In the lab, BaSnO3 (Pm-3m) shows a shear modulus of 99.9 GPa (ceramic, 298 K, 95% dense) and a Young's modulus of 244 GPa (cubic, ceramic, 298 K, about 95% dense). At the r2SCAN level, cubic barium stannate shows a shear modulus of 103 GPa and a Young's modulus of 253 GPa.